Calculations on a (001)-oriented surface of NiCu6 [C2/m, no. 12] (7.5 Å film) with GGA-PBEsol yield a mean distance to the nearest neighbour of 2.461 Å, a distance between the film's outermost nuclei of 6.244 Å and a shortest distance between two atoms of 2.449 Å. Calculations on a (10-10)-oriented surface of YZrP2 [R-3m, no. 166] (7.7 Å film) with r²SCAN yield a computed band gap of 0.00 eV. Calculations on a (11-20)-oriented surface of ordered Mg0.2Cd0.2Zn0.6Te [R3m, no. 160] (8.8 Å film) with GGA-PBEsol yield an ionization energy of 5.35 eV. With PET-MAD-S 1.6 (machine-learned potential), we obtain for a neutral vacancy on the zinc sublattice (next to 8 Sc and 6 Zn) in Sc4Zn3Si [R-3m, no. 166] (32-atom cell, from the pure elements) a defect formation energy of 1.74 eV. With r²SCAN, we obtain for a (110)-oriented surface of MnAuAg [I4mm, no. 107] (11.8 Å film) (remark: doubtful) a density of states within about 0.2 eV of the Fermi level of 0.387 states/eV per atom. Calculations on substitutional tungsten on the molybdenum site in MoPd6Al [P4/mmm, no. 123] (1 in 4) with HSE (remark: doubtful: it includes the strain energy of another functional's geometry) yield a substitution energy of -0.08 eV. Calculations on substitutional silicon on the gallium site (12-fold site) in Y7Ga3N2 [P2/m, no. 10] (1 in 6) with PET-MAD-S 1.6 (machine-learned potential) yield a substitution energy of -0.22 eV. With r²SCAN+D3(BJ)-ATM, we obtain for a two-dimensional structure of HfSn4S9Se [Cm, no. 8] (2 layers) a hole mass (harmonic mean over directions) of 0.315 m_e. With r²SCAN, we obtain for the (010) surface of Zr2CrN3 [Immm] (4.5 Å film) a surface energy of 1.20 J/m2. With r²SCAN, we obtain for substitutional nitrogen on the phosphorus site in ordered InP0.4As0.6 [C2, no. 5] (1 in 6) a lattice constant a of 13.31 Å, a lattice constant b of 5.964 Å, a lattice constant c of 9.415 Å, a mean distance from the doped site to its 4 nearest neighbours of 2.233 Å and a change in volume per atom of -3.270 %. With r²SCAN, we obtain for a neutral vacancy on the nitrogen sublattice (next to 1 Nb and 5 Zr) in Zr5NbCN5 [P4/mmm, no. 123] (48-atom cell) a density of states within about 0.4 eV of the Fermi level of 0.300 states/eV per atom. With HSE, we obtain for substitutional arsenic on the tin site in LaScNi2Sn2 [P-3m1, no. 164] (12.5% As) a density of states within about 0.4 eV of the Fermi level of 0.347 states/eV per atom.